| Crystal | Symmetry | Case | Theory | Result |
|---|---|---|---|---|
| Ta3TiC2Ge2 | P3m1 | - | PET-MAD-S 1.6 (machine-learned potential) | bulk modulus K 178 GPa |
| Ti4S2Se5Te | P3m1 | - | r²SCAN+D3(BJ) | mean atomic volume 21.7 A^3/atom |
| C6H8As2 | P21/c | at 2 GPa | r²SCAN+D3(BJ) | lattice constant a 5.080 angstrom; cell parameter along the b axis 5.013 angstrom; lattice parameter c 12.62 angstrom; mass density 2.538 g/cm3; mean nearest-neighbor separation 1.224 angstrom; shortest center-to-vertex distance in the H coordination polyhedron 1.088 angstrom |
| Zn4N | Pm-3m | - | SevenNet-0 (machine-learned potential) | mean atomic volume 13.4 A^3/atom |